## CrFe5Zn2 (I4/mmm)
PET-OMat-S (machine-learned potential) results
bulk modulus: 98 GPa

## GaNi₃ (I4/mmm)
r²SCAN results
bulk modulus: 205 GPa

## Zn₂CaRb₂S₄ (C2/m)
SevenNet-0 (machine-learned potential) results
bulk modulus: 27 GPa

## MgVRh4Ga2 (P4/mmm)
MACE-MPA-0 (machine-learned potential) results
bulk modulus: 168 GPa

## Ni₄Co₅WMo₂ (Pmm2)
SevenNet-l3i5 (machine-learned potential) results
bulk modulus: 274 GPa

## ordered Ta₀.₅Nb₀.₅W₂ (C2/m)
PET-MAD-S 1.6 (machine-learned potential) results
bulk modulus: 197 GPa

## Al₂Hg₄Y₃ (C2/m)
PET-OMat-S (machine-learned potential) results
bulk modulus: 68 GPa

## ordered Al₀.₈Ga₀.₂As (I4̄)
GFN1-xTB (tight binding) results
bulk modulus: 64 GPa